Computed values

Q: What does transition-state theory on ωB97M-V//r²SCAN+rVV10 with a CCSD(T) cluster correction give for the reaction O-H* + O-AlCl2* → (O)2AlCl* + HCl (later ligand exchange; following O-H* + AlCl3 → O-AlCl2* + HCl; the grafted Al is bonded to one O and one OH of the surface) on OH/H-terminated Si(100)-(2×1), one of each per dimer, with all OH groups on the same side of the dimer row (periodic surface cell, 1.18 nm²) (remark: r2SCAN+rVV10 missed its lab check on barriers; the products lie above the transition state)?
A: The log10[k(100 °C)/s⁻¹] is -0.9, the log10[k(200 °C)/s⁻¹] is 2.0, the log10[k(300 °C)/s⁻¹] is 3.9 and the log10[k(400 °C)/s⁻¹] is 5.3.

Task: estimate the transition-state theory on RPBE//r²SCAN+rVV10 result for the reaction SiH2Cl* + H* → SiH2* + HCl(g) (elimination from an adsorbed fragment; the group's Cl leaves with the other site's H) at the two atoms of one dimer (Ge-SiH2Cl and Ge-H) on otherwise H-covered Si(001)-2×1 (2.36 nm² cell) (remark: not checked against measurements; a lower path may exist).
Answer: log10 of the rate constant in s⁻¹ from the start of the path at 400 °C -6.0, log10 of the rate constant in s⁻¹ from the start of the path at 600 °C -1.5, log10 of the rate constant in s⁻¹ from the start of the path at 800 °C 1.3 and log10 of the rate constant in s⁻¹ from the start of the path at 1000 °C 3.3

Task: estimate the transition-state theory on HSE06-D3(BJ)//r²SCAN+rVV10 with a CCSD(T) cluster correction result for the etch step (*O)3Si(NH2) + HF(g) + H2O(g) → (*O)3SiF + H2O(g) + NH3(g) (HF replacing NH2, with H2O as the proton's relay) on α-cristobalite SiO₂(101) at a single-silanol coverage of 4.9 groups/nm² (supercell cross-section 1.63 nm²) (remark: r2SCAN+rVV10 missed its lab check on barriers; the products lie above the transition state).
Answer: log₁₀ of the surface reaction rate constant k (s⁻¹) from the adsorbed state at 25 °C 0.1, log₁₀ of the surface reaction rate constant k (s⁻¹) from the adsorbed state at 250 °C 4.8 and log₁₀ of the surface reaction rate constant k (s⁻¹) from the adsorbed state at 600 °C 7.3